* amorphous HfO2 with 6.7 OH per 100 Å² of surface, reaction [C2H5O]* + HfI4 → I* + [C2H5O]HfI3 at a full inhibitor layer of ethanol (bound by EtOH + OH* → C2H5O* + H2O; 5.9 per nm²), 10 Pa gas pressure, 1.19 nm² cell: transition-state theory on ωB97M-V//r2SCAN+rVV10 (remark: not checked against measurements; in the adsorbed product the ligand only bridges to the surface; one patch of a glass that a learned potential made; other bonds change too; with estimated vibrations) common logarithm of k_des in s⁻¹ for the volatile product at 250 °C 9.0
* α-cristobalite SiO2 (101) with silanol number α_OH = 4.9 nm⁻² (single silanols), C atom (in C7H9Ru; bonded to 3 C and Ru) of the adsorbed product of the step O-H* + Ru(EtCp)(dmpd) → O-Ru(EtCp)* + Hdmpd (dmpd = 2,4-dimethylpentadienyl), adsorbate coverage of 0.61 per nm²: PBEsol ΔSCF on r2SCAN+rVV10 geometries (remark: not checked against measurements; the product may have lower forms) core-level C 1s binding-energy shift (relative to C bonded to 3 C and Ru in gaseous Ru(EtCp)(dmpd), 1.42, 1.43, 1.50 and 2.23 Å from its heavy neighbours) 0.44 eV